Simulation summary

TiSi2 [Cmcm], Ta on Si's site, the lowest of the inequivalent sites, rich limits set by the pure elements or spontaneous vacancies, ignoring other compounds | PBEsol on r2SCAN geometries (remark: not checked against measurements) | solution energy (Ti-rich, Ta from bulk Ta) 0.40 eV | solution energy (Si-rich, Ta from bulk Ta) 1.41 eV
RuSi [Pm-3m], interstitial Br atom, most stable site, Br next to 2 Si and 4 Ru, host Si displaced off the lattice sites, Br taken from Br2 gas | r²SCAN (remark: not checked against measurements; the small cell strains the interstitial, raising its energy) | solution energy (without zero-point energy) 10.87 eV | solution energy (with zero-point energy) 10.90 eV
NbSi2 [P6_222], interstitial Rh atom | PBEsol on r2SCAN geometries (remark: not checked against measurements) | solution energy (against bulk Rh) 2.03 eV
HfC [Fm-3m], Ge on C's site, rich limits set by the pure elements or spontaneous vacancies, ignoring other compounds | optB86b-vdW on r2SCAN geometries (remark: not checked against measurements) | solution energy (Hf-rich, Ge from bulk Ge) 1.92 eV | solution energy (C-rich, Ge from bulk Ge) 3.34 eV